Simulation summary

Task: estimate the vdW-DF-cx result for Mo substituting for Hf in HfS3 (P21/m) (1 in 8) (remark: doubtful: it includes the strain energy of another functional's geometry).
Answer: substitution energy E_sub 3.50 eV

Q: What does GGA-PBEsol give for Pd_Cu (site 1 of 2) in enargite-type Cu3PS4 (sublattice concentration 1/12)?
A: The substitution energy E_sub is 0.77 eV.

Q: What does HSE06 give for the (110) surface of CrSi (P4/nmm) (10.6 Å film)?
A: The DOS within ~0.2 eV of E_F is 0.345 states/eV per atom.

Q: What does r²SCAN give for a (100) film of Ta8Pd (about 10 Å thick)?
A: The DOS within ~0.2 eV of E_F is 0.965 states/eV per atom.

Task: estimate the LDA result for the (001) surface of Fe2Al (I41/amd) (11.2 Å film).
Answer: DOS within ~0.2 eV of E_F 0.842 states/eV per atom, DOS spin polarization near E_F -51.67 % and highest spin moment of any atom 2.284 Bohr magnetons

Q: What does r²SCAN give for the (100) facet of Cu5Pd4 (I4/mmm, tetragonal) (8.0 Å thick film)?
A: The mean nearest-neighbour distance is 2.553 Å, the distance between the top and bottom atomic planes of the slab is 6.743 Å and the shortest interatomic distance is 2.449 Å.

Q: What does GGA-PBEsol give for Cd_Ga (site 2 of 3) in Ga8RuZr2 (P4/mmm, tetragonal) (sublattice concentration 1/32)?
A: The DOS within ~0.4 eV of E_F is 0.364 states/eV per atom.

Q: What does rev-vdW-DF2 give for a neutral O vacancy (site 2 of 4) in Mg3ZnO4 (C2/m) (32-atom cell)?
A: The computed max. energy gap near E_F is 2.107 eV and the computed highest occupied to lowest unoccupied eigenvalue gap is 2.107 eV.

In the lab, undoped GeS2 (amorphous) shows an optical gap of 3.07 eV.
Q: What does r2SCAN+D3(BJ) give for Ti_Ge in GeS2 (P42/nmc, tetragonal) (sublattice concentration 1/8)?
A: The computed max. energy gap near E_F is 0.757 eV and the computed highest occupied to lowest unoccupied eigenvalue gap is 0.757 eV.

Task: estimate the AM05 result for Ta_Nb in NiCo4Nb (F-43m, cubic) (sublattice concentration 1/4).
Answer: DOS within ~0.4 eV of E_F 1.486 states/eV per atom, DOS spin polarization near E_F -56.48 %, M_tot per cell 17.47 Bohr magnetons and highest spin moment of any atom 1.128 Bohr magnetons

Q: What does HSE06 give for Cl substituting for O (next to 1 H and 1 Se) in KHSeO3 (P-1) (1 in 12)?
A: The mean dopant–neighbour distance over the 2 closest atoms is 2.582 Å and the ΔV/V (per-atom volumes) is 22.31 %.

Q: What does PET-OMat-S (machine-learned potential) give for Sb_Pb in PbPdTi (F-43m, cubic) (sublattice concentration 1/8)?
A: The substitution energy E_sub is -0.92 eV.